PET-MAD-S 1.6 (machine-learned potential) run on ScGa2F9 [P-3m1] (remark: doubtful: the cell and its end members may not have kept one structure) finished: ΔH_mix relative to ScF3 (Pm-3m) and GaF3 (Pm-3m) = -2.474 meV per atom